{"formula": "diamond cubic Si", "sg": "Fd-3m", "case": "Bi on Si's site next to a vacancy of Si, charge -1, spin 1, about C3v symmetry, nucleus: Si with 4 Si at 2.36 to 2.37 Å, 3.92 Å from the atom with the most spin, mean of 6 alike", "xc": "PBEsol on HSE06 geometries", "net spin on the atom (in its Voronoi cell) [electrons]": 0.028}
{"formula": "β-Si₃N₄", "case": "iridium at an interstitial site (Irᵢ), charge +2, spin 1/2, about Ci symmetry, nucleus: Si with 4 N at 1.72 to 1.81 Å, 3.45 Å from the atom with the most spin, mean of 2 alike", "xc": "DD-PBE0 on HSE06 geometries", "net spin on the atom (in its Voronoi cell) [electrons]": 0.000}